Task: estimate the PBE result for Pt₂GeSi (Pmn2₁).
Answer: mean density of states in a window of roughly ±0.4 eV centred on EF 0.250 states/eV per atom

Q: What does PBE give for a substitutional P impurity at the C site (PC) (next to 4 Si) in NbSiC₂ (P3m1) (1/16 substitution)?
A: The mean density of states in a window of roughly ±0.4 eV centred on EF is 0.311 states/eV per atom.

Task: estimate the PBE result for F substituting for N in Ti3CN2 (P-3m1) (1 in 8).
Answer: mean density of states in a window of roughly ±0.4 eV centred on EF 0.381 states/eV per atom

Q: What does r2SCAN give for a neutral Ti-on-Nb antisite defect (TiNb) in NbTi (Cmmm) (simulation box of 32 atoms)?
A: The mean density of states in a window of roughly ±0.4 eV centred on EF is 1.593 states/eV per atom.

Task: estimate the PBEsol result for Co₂W₂BAs (Pmn2₁).
Answer: mean density of states in a window of roughly ±0.4 eV centred on EF 0.666 states/eV per atom

Q: What does AM05 give for a neutral Y vacancy in AuCu3-type YIn3 (Pm-3m) (32-atom cell) (remark: doubtful)?
A: The mean density of states in a window of roughly ±0.4 eV centred on EF is 0.448 states/eV per atom.

Q: What does PBE+D3(BJ) give for a substitutional P impurity at the S site (PS) (next to 3 Mo) in MoTaS₄ (P6̄m2) (1/36 substitution)?
A: The mean density of states in a window of roughly ±0.4 eV centred on EF is 0.379 states/eV per atom.

Task: estimate the SCAN result for a neutral Li vacancy in LiIrGa2 (I4/mmm) (under +1.5% of biaxial strain in the (001) plane, 32-atom cell).
Answer: mean density of states in a window of roughly ±0.4 eV centred on EF 0.378 states/eV per atom